DFT results

Q: What does PET-OMat-S (machine-learned potential) give for HfZr$_{2}$Ti$_{6}$CN$_{2}$ (No. 8)?
A: The shear modulus (VRH average) is 65.35 GPa, the E$_{VRH}$ is 168.0 GPa, the highest Gamma-point phonon wavenumber of the calculated cell is 645.1 1/cm, the Zr$_{3}$Ti$_{6}$CN$_{2}$–Hf$_{3}$Ti$_{6}$CN$_{2}$ mixing energy (C2/m endmembers as reference) is -0.841 meV/atom, the Poisson's ratio (Voigt–Reuss–Hill average) is 0.285 and the v$_{L}$ (polycrystal) is 5.919 km/s.

Task: estimate the MACE-MPA-0 (machine-learned potential) result for BaPdGa (No. 129).
Answer: shear modulus (VRH average) 13.28 GPa, E$_{VRH}$ 31.88 GPa, C$_{11}$ 59.35 GPa, C$_{12}$ 9.19 GPa, C$_{13}$ 9.60 GPa and C$_{33}$ 15.36 GPa

Q: What does PBEsol give for ZnHgPb2O6 (R3)?
A: The shear modulus (VRH average) is 46.90 GPa, the E$_{VRH}$ is 125.7 GPa, the highest Gamma-point phonon wavenumber of the calculated cell is 548.7 1/cm, the ZnPbO$_{3}$–HgPbO$_{3}$ mixing energy (R3c endmembers as reference) is 9.992 meV/atom, the Poisson's ratio (Voigt–Reuss–Hill average) is 0.340 and the v$_{L}$ (polycrystal) is 4.461 km/s.

Task: estimate the MACE-MPA-0 (machine-learned potential) result for Mg2BeHgZn2Te6 (C2).
Answer: shear modulus (VRH average) 16.50 GPa, E$_{VRH}$ 43.67 GPa, highest Gamma-point phonon wavenumber of the calculated cell 440.5 1/cm, MgHgZnTe$_{3}$–MgBeZnTe$_{3}$ mixing energy (Imm2 endmembers as reference) -1.813 meV/atom, Poisson's ratio (Voigt–Reuss–Hill average) 0.323 and v$_{L}$ (polycrystal) 3.509 km/s